DFT results

Within PBE0-D3(BJ)/SMD//B3LYP-D4, the aqueous cleavage of the Ge-O bond of GeH(GeH3)2-OH (a cluster model of germanium) by water (in neat water with 3 additional explicit waters, associative route) (remark: this method missed its lab check) is found to have a Gibbs energy barrier at 25 °C (largest rise from the reactants or any minimum reached first) of 98.2 kJ/mol and a log10 of the Eyring rate per bond in s⁻¹ (25 °C, in pure water) of -4.4.
H2O2/HCl oxidation of the Si-H bond in the SiGe cluster model SiH2(GeH3)-H, in water (extra explicit H2O: 3, etchant: 1 M and preassociated, oxidation: single-step) was studied in ωB97M-V/C-PCM//B3LYP-D4 (remark: this method missed its lab check; probably too high, as this functional overestimates saddles with a long O-O bond), where its Gibbs energy barrier at 25 °C (largest rise from the reactants or any minimum reached first) equals 144.1 kJ/mol and its log10 of the Eyring rate per bond in s⁻¹ (25 °C, 1 mol/L of preassociated etchant) equals -12.4.
the cleavage of the Si–O bond by aqueous HF2⁻ in the Si(OSiH3)F2-OSiH3 cluster model of SiO2 (1 M etchant, no further explicit water, associative pathway, an alternative to the lowest one found) was studied in ωB97M-V/C-PCM//B3LYP-D4 (remark: this method missed its lab check; rough, as a constrained structure stands in for a saddle; with so few waters the barrier may be far off), where its Gibbs energy barrier at 25 °C (largest rise from the reactants or any minimum reached first) equals 71.4 kJ/mol.
Si-Si oxidation in the SiH2(SiH3)-SiH3 silicon cluster model by H2O2(aq) (microsolvated by 2 additional H2O, etchant at 1 M, multistep oxidative route, not the lowest identified) was studied in LC-ωPBE-D3(BJ)/SMD//B3LYP-D4 (remark: this method missed its lab check; a structure keeps a stray imaginary mode), where its Gibbs energy barrier at 25 °C (largest rise from the reactants or any minimum reached first) equals 139.9 kJ/mol.
the aqueous cleavage of the Si-O bond of Si(OH)3-OSO2OH (a cluster model of SiO2 in sulfuric acid) by H3PO4 with H3O⁺ (reactants plus 3 explicit H2O, preformed etchant complex conc. 1 M, associative mechanism) was studied in ωB97M-V/C-PCM//B3LYP-D4 (remark: this method missed its lab check), where its Gibbs energy barrier at 25 °C (largest rise from the reactants or any minimum reached first) equals 44.4 kJ/mol and its log10 of the Eyring rate per bond in s⁻¹ (25 °C, 1 mol/L of preassociated etchant) equals 5.0.
the Si–H bond-breaking reaction of the model silicon cluster Si(SiH3)3-H with water in the aqueous phase (2 additional explicit water molecules, pure water, direct pathway without an adduct) was studied in ωB97M-V/C-PCM//B3LYP-D4 (remark: this method missed its lab check), where its Gibbs energy barrier at 25 °C (largest rise from the reactants or any minimum reached first) equals 164.1 kJ/mol and its log10 of the Eyring rate per bond in s⁻¹ (25 °C, in pure water) equals -16.0.
Within PBE0-D3(BJ)/SMD//B3LYP-D4, the aqueous cleavage of the Si-N bond of Si(OPO(OH)2)(OH)2-NHSiH3 (a cluster model of nitride in phosphoric acid) by water (helped by NH3) (extra explicit waters: 3, etchant: 1 M, mechanism: associative) (remark: this method missed its lab check; ωB97M-V's Si-N barriers are far below those from measured etch rates) is found to have a Gibbs energy barrier at 25 °C (largest rise from the reactants or any minimum reached first) of 57.0 kJ/mol and a log10 of the Eyring rate per bond in s⁻¹ (25 °C, 1 mol/L of etchant) of 2.8.
the cleavage of the Si–H bond in the silicon cluster model Si(SiH3)3–H by HF in aqueous solution (with 2 extra explicit water molecules and 1 M etchant, via a direct route with no adduct, other than the lowest route identified) was studied in PBE0-D3(BJ)/SMD//B3LYP-D4 (remark: this method missed its lab check), where its Gibbs energy barrier at 25 °C (largest rise from the reactants or any minimum reached first) equals 144.3 kJ/mol.
Within r2SCAN-D4/SMD//B3LYP-D4, the aqueous cleavage of the Ti-N bond of Ti(OOH)(OH)2-NHTi(OH)3 (a cluster model of titanium nitride in peroxide) by HO2⁻ (keeping its O-O bond) (microsolvated by 3 additional H2O, etchant at 1 M, associative route (new group binds the metal first), not the lowest identified) (remark: this method missed its lab check; the metal has fewer neighbors than in many solids, so may react far more easily than its film; the metal may hold too few waters; ωB97M-V's barriers on metals are below measured ones; forms with a further bridge, which can be much lower, were left out) is found to have a Gibbs energy barrier at 25 °C (largest rise from the reactants or any minimum reached first) of 47.7 kJ/mol.
aqueous F⁻ attack on cluster-modeled low-k organosilicate (Si(OSiH3)(CH3)2-OSiH3) with Si-O bond rupture (extra explicit waters: 3, etchant: 1 M, mechanism: associative) was studied in PBE0-D3(BJ)/SMD//B3LYP-D4 (remark: this method missed its lab check), where its Gibbs energy barrier at 25 °C (largest rise from the reactants or any minimum reached first) equals 88.5 kJ/mol and its log10 of the Eyring rate per bond in s⁻¹ (25 °C, 1 mol/L of etchant) equals -2.7.
Ge–Si bond oxidation in GeH2(SiH3)-SiH3 (SiGe cluster model) by aqueous H2O2 (extra explicit H2O: 2, etchant: 1 mol/L, reaction type: multistep oxidation) was studied in LC-ωPBE-D3(BJ)/SMD//B3LYP-D4 (remark: this method missed its lab check; ωB97M-V's barriers for Ge and SiGe are far above those from measured etch rates), where its Gibbs energy barrier at 25 °C (largest rise from the reactants or any minimum reached first) equals 158.7 kJ/mol and its log10 of the Eyring rate per bond in s⁻¹ (25 °C, 1 mol/L of etchant) equals -15.0.
Within LC-ωPBE-D3(BJ)/SMD//B3LYP-D4, GeH(SiH3)(OH)–SiH3 + H2O (aqueous Ge–Si cleavage assisted by NH3, SiGe cluster model) (with 3 extra explicit water molecules and 1 M etchant, via a direct route with no adduct, other than the lowest route identified) (remark: this method missed its lab check; ωB97M-V's barriers for Ge and SiGe are far above those from measured etch rates) is found to have a Gibbs energy barrier at 25 °C (largest rise from the reactants or any minimum reached first) of 131.5 kJ/mol.
Within LC-ωPBE-D3(BJ)/SMD//B3LYP-D4, the GeH2(GeH3)-GeH3 + F⁻ reaction in water (Ge-Ge cleavage, Ge cluster model) (extra explicit H2O: 2, etchant: 1 mol/L, pathway: direct, no adduct) (remark: this method missed its lab check; ωB97M-V's barriers for Ge and SiGe are far above those from measured etch rates) is found to have a Gibbs energy barrier at 25 °C (largest rise from the reactants or any minimum reached first) of 155.8 kJ/mol and a log10 of the Eyring rate per bond in s⁻¹ (25 °C, 1 mol/L of etchant) of -14.5.
the cleavage of the Ge–Si bond by aqueous HF2⁻ in the GeH2(SiH3)-SiH3 cluster model of SiGe (extra explicit H2O: 2, etchant: 1 mol/L, pathway: direct, no adduct) was studied in ωB97M-V/C-PCM//B3LYP-D4 (remark: this method missed its lab check; ωB97M-V's barriers for Ge and SiGe are far above those from measured etch rates), where its Gibbs energy barrier at 25 °C (largest rise from the reactants or any minimum reached first) equals 161.3 kJ/mol and its log10 of the Eyring rate per bond in s⁻¹ (25 °C, 1 mol/L of etchant) equals -15.5.
Within LC-ωPBE-D3(BJ)/SMD//B3LYP-D4, the aqueous-phase reaction of HF plus H3O⁺ with the titanium silicate model cluster TiF3–OSi(OH)3 that breaks the Ti–O bond (microsolvated by 3 additional H2O, c(preassociated etchant) = 1 mol/L, entering ligand first adds to the metal center) (remark: this method missed its lab check; the metal has fewer neighbors than in many solids, so may react far more easily than its film; the metal may hold too few waters; ωB97M-V's barriers on metals are below measured ones; forms with a further bridge, which can be much lower, were left out) is found to have a Gibbs energy barrier at 25 °C (largest rise from the reactants or any minimum reached first) of 32.6 kJ/mol and a log10 of the Eyring rate per bond in s⁻¹ (25 °C, 1 mol/L of preassociated etchant) of 7.1.
the cleavage of the Si–O bond by aqueous HF2⁻ in the SiF3-OSi(OH)3 cluster model of SiO2 (extra explicit waters: 6, etchant: 1 M, mechanism: associative) was studied in r2SCAN-D4/SMD//B3LYP-D4 (remark: this method missed its lab check), where its Gibbs energy barrier at 25 °C (largest rise from the reactants or any minimum reached first, even off the path) equals 29.8 kJ/mol and its log10 of the Eyring rate per bond in s⁻¹ (25 °C, 1 mol/L of etchant) equals 7.6.